Calculated properties

Compound, Symmetry, Case, Method, Remark, Result
TiNb3Mo2Al4, P1, -, PET-OMAD-S (machine-learned potential), -, Hill shear modulus 65.84 GPa; polycrystalline Young's modulus (Hill) 172.0 GPa; highest Γ-point phonon frequency of the simulation cell 368.0 cm⁻¹; excess enthalpy over a mechanical mixture of C2/m Ti2MoAl2 and C2/m Nb2MoAl2 -3.934 meV/atom; Poisson's ratio (Hill) 0.306; longitudinal sound velocity vl (polycrystalline) 6.015 km s⁻¹
Ir2SbAsTe2, P21, -, MACE-MPA-0 (machine-learned potential), -, transverse sound velocity vt of the polycrystalline aggregate 2.663 km s⁻¹; Debye temperature ΘD from the average sound velocity 316.4 K
TaWMo2Se8, Cm, "niobium replacing molybdenum (site 1 of 2), 1/4 substitution", r²SCAN+D3(BJ), "doubtful: the cells may differ in a second way, such as a distortion that only some of them made, so their differences needn't come from the stated change", substitutional energy -0.68 eV
Mn5Al8, R3m, "nickel replacing manganese (next to 8 Al and 4 Mn), 1/10 substitution", DFT-PBEsol, -, cell parameter a 12.47 angstrom; lattice parameter c 7.601 angstrom; ⟨d⟩ from the doped site to its 12 NNs 2.642 angstrom; relative change in volume per atom -0.112 %
omega-phase titanium, -, "germanium at a substitutional site (14-fold site), 1/36 substitution", SOGGA11, -, "near-Fermi-level density of states (DOS, window half-width ≈ 0.4 eV) 1.156 states/eV per atom"
primitive tetragonal YRh4B4, -, "gallium replacing boron, 1/16 substitution", hybrid DFT (HSE06), -, substitutional energy 0.09 eV
AsTe2(0001) surface, P-3m1, 10.9 Å slab, hybrid DFT (HSE06), -, work function φ 5.30 eV
InGaAl2B2As6, Pm, -, PET-OMat-S (machine-learned potential), -, formation energy per atom -0.08 eV per atom
MnZrS3(1 0 0) surface, P21/m, 13.9 Å slab, optB86b-vdW, -, magnetic moment per atom 0.91 Bohr magnetons per atom
V4ZnGeC2, P-6m2, -, DFT-PBEsol, -, V/N 11.6 Å3/atom
Pb2SeTe(1 0 1) surface, I41/amd, 11.2 Å slab, HISS, -, ionization potential (IP) 4.90 eV
Y2Ge3N4O3, -, "film with its surfaces parallel to the (100) planes, ~8 Å thick, indexed on the ordered crystal's axes, outermost N replaced by As", DFT (LDA), -, ionization potential (IP) 5.57 eV